| Crystal | Symmetry | System | Functional | Remark | Energy per atom referenced to the Cm-ordered phase with 44% unlike pairs [meV per atom] |
|---|---|---|---|---|---|
| GaAlP₂ (gallium aluminum phosphide) | Cm | Cm order with 50% unlike pairs | AM05 | doubtful: it includes the strain energy of another functional's geometry | 0.348 |
| Al2AsSb | Cm | Cm order with 50% unlike pairs | PBE+D3(BJ) | doubtful: it includes the strain energy of another functional's geometry | 4.150 |
| CdZn₂Te₃ (cadmium zinc telluride) | Cm | Cm order with 50% unlike pairs | Stillinger-Weber (force field) | - | -2.996 |